Compound  System  Theory  Remark  Initial-state O 1s binding-energy shift (relative to its element's mean in the defect-free film) [eV]  Initial-state O 1s binding-energy shift (relative to the same atom without the defect) [eV]
InGaZnO4 (amorphous)  O atom (bonded to 3 In and 1 Zn; 2.78 Å from the defect) at an O vacancy holding one H (charge -1; as H on metal; the missing O was bonded to 3 In and 1 Ga; nearest metals Ga at 1.5 Å, Zn at 1.9 Å, Ga at 2.2 Å, Zn at 3.2 Å and Ga at 3.3 Å)  r2SCAN  not checked against measurements; a learned potential made the glass; metals trap two of the electrons, and in HSE06 such forms are almost never as stable as charge +1; without the cell's charged background, about 0.2 eV higher per unit of positive charge; with the core hole its sign may differ  0.38  0.26